DFT results

We ran SevenNet-0 (machine-learned potential) on SrAg2Se2 in I4/mmm and found that its ΔEf is -0.8 eV/atom.